formula  system  functional  remark  result
aqueous oxidation of the Si-Ge bond of Si(OH)-Ge at a corner of a ten-atom cage cut from silicon and capped with H, as on a (111) face, with Si elsewhere (a cluster model of SiGe) by H2O2  with 3 extra water molecules treated explicitly, 1 mol L⁻¹ etchant, oxidation via a multistep mechanism  ωB97M-V/SMD//B3LYP-D4  this method missed its lab check; ωB97M-V's barriers for Ge and SiGe are far above those from measured etch rates  effective activation Gibbs energy at 25 °C (maximum rise above the lowest preceding minimum, reactants included) 92.4 kJ mol⁻¹; common logarithm of the transition-state theory (TST) rate per bond per second in 1 molar etchant at 25 °C -3.4; log_10 of the per-bond second-order Eyring rate constant (M⁻¹ s⁻¹) at 25 °C in the dilute limit -3.4
H3PO4 attack on a Zr(OH)F2-OZr(OH)3 cluster representing ZrO2 with Zr–O bond rupture in aqueous medium  3 additional explicit waters, etchant concentration 1 mol/L, via initial coordination of the entering group to the metal  LC-ωPBE-D3(BJ)/SMD//B3LYP-D4  this method missed its lab check; the metal has fewer neighbors than in many solids, so may react far more easily than its film; the metal may hold too few waters; ωB97M-V's barriers on metals are below measured ones; forms with a further bridge, which can be much lower, were left out  effective activation Gibbs energy at 25 °C (maximum rise above the lowest preceding minimum, reactants included) 49.2 kJ mol⁻¹; common logarithm of the transition-state theory (TST) rate per bond per second in 1 molar etchant at 25 °C 4.2
aqueous-phase Si-O bond breaking of the silylated oxide or low-k film cluster model SiH(CH3)2-OSiH3 by HF and H3O⁺ together  adduct-free direct pathway, 1 M etchant as a preformed complex, 3 added explicit waters  r2SCAN-D4/SMD//B3LYP-D4  this method missed its lab check  effective activation Gibbs energy at 25 °C (maximum rise above the lowest preceding minimum, reactants included) 71.5 kJ mol⁻¹; per-bond log10 TST rate (rate in s⁻¹) for 1 M preassociated etchant at T = 25 °C 0.3
oxidation of the Si–Si bond in the silicon cluster model Si(OH)3-SiH2F by HO2⁻ in aqueous solution  with 3 extra water molecules treated explicitly, 1 mol L⁻¹ etchant, oxidation via a multistep mechanism  ωB97M-V/SMD//B3LYP-D4  this method missed its lab check  effective activation Gibbs energy at 25 °C (maximum rise above the lowest preceding minimum, reactants included) 33.5 kJ mol⁻¹; common logarithm of the transition-state theory (TST) rate per bond per second in 1 molar etchant at 25 °C 6.9
Si(NH2)2(OH)-NHSiH3 + H3O⁺ acid hydrolysis reaction in water (Si–N cleavage, silicon nitride cluster model)  4 extra explicit H2O, [etchant] = 1 M, associative pathway  PBE0-D3(BJ)/SMD//B3LYP-D4  this method missed its lab check; probably overstates the barrier, as another protonated group would leave first; ωB97M-V's Si-N barriers are far below those from measured etch rates  effective activation Gibbs energy at 25 °C (maximum rise above the lowest preceding minimum, reactants included) 58.6 kJ mol⁻¹; common logarithm of the transition-state theory (TST) rate per bond per second in 1 molar etchant at 25 °C 2.5
the aqueous cleavage of the B-N bond of B(NH2)2-NHB(NH2)2 (a cluster model of boron nitride) by water  3 further explicit waters, in pure water, an alternative to the lowest path found, associative path  PBE0-D3(BJ)/SMD//B3LYP-D4  this method missed its lab check  effective activation Gibbs energy at 25 °C (maximum rise above the lowest preceding minimum, reactants included) 93.5 kJ mol⁻¹
neutral Si–N hydrolysis of Si(OH)3-NHSi(NH2)3 (Si3N4 cluster model) in water  +3 explicit H2O, pure H2O, associative  ωB97M-V/SMD//B3LYP-D4  this method missed its lab check; ωB97M-V's Si-N barriers are far below those from measured etch rates  effective activation Gibbs energy at 25 °C (maximum rise above the lowest preceding minimum, reactants included) 79.1 kJ mol⁻¹; log10 of the Eyring rate constant per bond (s⁻¹) in pure water at 25 °C -1.1
acidic Si–O hydrolysis (cluster: Si(OH)3-OSi(OH)2F, model for: SiO2, etchant: aq. H3O⁺)  3 extra explicit H2O, [etchant] = 1 M, associative alternative to the lowest pathway found  ωB97M-V/C-PCM//B3LYP-D4  this method missed its lab check; probably too high, as the hydronium must stay beside the bond  effective activation Gibbs energy at 25 °C (maximum rise above the lowest preceding minimum, reactants included) 112.7 kJ mol⁻¹
oxidation of the Si–Si bond in the silicon cluster model SiH2(SiH3)-SiH3 by HO2⁻ in aqueous solution  1 further explicit water, etchant at 1 mol/L, multistep oxidation  LC-ωPBE-D3(BJ)/SMD//B3LYP-D4  this method missed its lab check; with so few waters the barrier may be far off  effective activation Gibbs energy at 25 °C (maximum rise above the lowest preceding minimum, reactants included) 60.7 kJ mol⁻¹; common logarithm of the transition-state theory (TST) rate per bond per second in 1 molar etchant at 25 °C 2.2
aqueous-phase reaction of HF plus H3PO4 with the low-k SiCOH model cluster Si(CH3)2(OH)–OSi(OH)3 that breaks the Si–O bond  associative mechanism, 3 additional explicit waters, preformed etchant complex at 1 mol/L  LC-ωPBE-D3(BJ)/SMD//B3LYP-D4  this method missed its lab check  effective activation Gibbs energy at 25 °C (maximum rise above the lowest preceding minimum, reactants included) 81.0 kJ mol⁻¹; per-bond log10 TST rate (rate in s⁻¹) for 1 M preassociated etchant at T = 25 °C -1.4
Ge–Si bond cleavage in Ge(OH)F2-SiH3 (a cluster model of SiGe) by HF2⁻ in aqueous solution  3 extra explicit H2O, [etchant] = 1 M, associative alternative to the lowest pathway found  ωB97M-V/SMD//B3LYP-D4  this method missed its lab check; rough, as a constrained structure stands in for a saddle; ωB97M-V's barriers for Ge and SiGe are far above those from measured etch rates  effective activation Gibbs energy at 25 °C (maximum rise above the lowest preceding minimum, reactants included) 158.4 kJ mol⁻¹
Si-Si bond oxidation by CH3CO3H with HF in aqueous solution, SiH(SiH3)F-SiH3 cluster model of silicon  3 extra explicit H2O, preassociated etchant at 1 mol/L, multistep oxidation  r2SCAN-D4/SMD//B3LYP-D4  this method missed its lab check  effective activation Gibbs energy at 25 °C (maximum rise above the lowest preceding minimum, reactants included) 36.8 kJ mol⁻¹; per-bond log10 TST rate (rate in s⁻¹) for 1 M preassociated etchant at T = 25 °C 6.3